| crystal | space group | method | modulus of rigidity (G) [GPa] | E-modulus [GPa] |
|---|---|---|---|---|
| Cu7Pu2 | #63 | r2SCAN | 37 | 99 |
| As2La2Y | #127 | r2SCAN | 37 | 94 |
| Al10MgO16 | #160 | r2SCAN | 113 | 287 |
| BeCu2GeS4 | #121 | r2SCAN+rVV10 | 44 | 113 |